Calculated properties

Within HSE06 on r²SCAN geometries, La interstitial at the Lomer dislocation in Si [Fd-3m, no. 227] (Burgers vector 1/2⟨110⟩, line along ⟨110⟩, glide plane (001), core structure: 5/7 ring, one defect per 15.4 Å of line) (remark: not checked against measurements; the crystal between the cell's cores is strongly sheared) is found to have a charge transition level ε(+1/0) in the bulk, relative to the VBM of 0.67 eV and a charge transition level ε(0/-1) in the bulk, relative to the VBM of 1.00 eV.